{"formula": "tetragonal Sr₄Cd₄SbAs₃F₄", "sg": "#99", "xc": "hybrid DFT (HSE06)", "theoretical band gap including spin-orbit coupling [eV]": 1.49}
{"formula": "rhombohedral Ba₇SrPb₄Ti₄O₂₄", "sg": "#166", "xc": "hybrid DFT (HSE06)", "theoretical band gap including spin-orbit coupling [eV]": 2.42}